{"compound": "InN", "space_group": "P63mc", "system": "inversion domain boundary of the type IDB* on (10-10), under 2% compressive biaxial strain in the plane", "method": "r2SCAN meta-GGA", "remark": "not checked against measurements", "fault energy per unit area [mJ/m²]": 253}
{"compound": "InAs", "space_group": "F-43m", "system": "(111) ISF, 2×10²⁰ e⁻/cm³ in the conduction band", "method": "HSE06 on r²SCAN geometries", "remark": "not checked against measurements; the cell has little or no gap", "fault energy per unit area [mJ/m²]": 28.8}
{"compound": "AlN", "space_group": "P63mc", "system": "IDB* configuration of the (10-10) inversion domain boundary, biaxially compressed by 2% in the plane", "method": "LDA on r²SCAN geometries", "remark": "not checked against measurements", "fault energy per unit area [mJ/m²]": 325}
{"compound": "AlAs", "space_group": "F-43m", "system": "antiphase domain boundary on (110), translated parallel to the fault from the ideal position, 10×10²⁰ valence-band holes per cm³", "method": "HSE06 on r²SCAN geometries", "remark": "not checked against measurements; the cell has little or no gap", "fault energy per unit area [mJ/m²]": 760}
{"compound": "the I2 stacking fault on (0001) in a random wurtzite Al0.917Y0.083N alloy", "system": "without segregation", "method": "PBEsol on r²SCAN geometries", "remark": "the same calculation in r2SCAN missed its lab check", "stacking fault energy [mJ/m²]": 263}
{"compound": "Re", "space_group": "P63/mmc", "system": "I_1 stacking fault on (0001)", "method": "RPBE on r²SCAN geometries", "remark": "not checked against measurements", "fault energy per unit area [mJ/m²]": 52.3}
{"compound": "SiC", "space_group": "P63mc", "system": "(4,1) stacking fault on (0001), 4H polytype, stacking in Zhdanov notation, counted towards the silicon face", "method": "LDA on r²SCAN geometries", "remark": "not checked against measurements", "fault energy per unit area [mJ/m²]": 23.1}
{"compound": "InP", "space_group": "F-43m", "system": "antiphase domain boundary on (110), translated parallel to the fault from the ideal position, stretched 2% along both in-plane axes", "method": "PBEsol on r²SCAN geometries", "remark": "not checked against measurements", "fault energy per unit area [mJ/m²]": 360}
{"compound": "Hf", "space_group": "P63/mmc", "system": "I_1 stacking fault on (0001)", "method": "RPBE on r²SCAN geometries", "remark": "not checked against measurements", "fault energy per unit area [mJ/m²]": 169}
{"compound": "TiSi2", "space_group": "P6222", "system": "stacking fault on (0001), with a shift of 1/6[2-1-10]", "method": "LDA on r²SCAN geometries", "remark": "the same calculation in r2SCAN missed its lab check", "fault energy per unit area [mJ/m²]": 545}
{"compound": "Os", "space_group": "P63/mmc", "system": "I1 stacking fault on (0001), under 3% tensile strain along the plane's normal, counting the work against that constant stress", "method": "LDA on r²SCAN geometries", "remark": "not checked against measurements", "fault energy per unit area [mJ/m²]": 327}
{"compound": "Y", "space_group": "P63/mmc", "system": "coherent twin boundary with (10-12) as the twin plane", "method": "RPBE on r²SCAN geometries", "remark": "not checked against measurements", "fault energy per unit area [mJ/m²]": 134}
{"compound": "Si", "space_group": "Fd-3m", "system": "(111) ISF, 10×10²⁰ e⁻/cm³ in the conduction band", "method": "HSE06 on r²SCAN geometries", "remark": "not checked against measurements", "fault energy per unit area [mJ/m²]": 62.1}
{"compound": "InSb", "space_group": "F-43m", "system": "extrinsic stacking fault on (111)", "method": "r2SCAN meta-GGA", "remark": "not checked against measurements", "fault energy per unit area [mJ/m²]": 33.8, "unrelaxed fault energy [mJ/m²]": 34.6}
{"compound": "Au", "space_group": "Fm-3m", "system": "coherent twin boundary with (111) as the twin plane, 3% compressive strain normal to the plane, including the work done against the constant normal stress", "method": "LDA on r²SCAN geometries", "remark": "not checked against measurements", "fault energy per unit area [mJ/m²]": 26.5}
{"compound": "ZnS", "space_group": "F-43m", "system": "antiphase domain boundary on (110), after in-plane rigid-body translation from the ideal structure, free electron concentration 2×10²⁰ cm⁻³", "method": "r2SCAN meta-GGA", "remark": "not checked against measurements", "fault energy per unit area [mJ/m²]": 2472}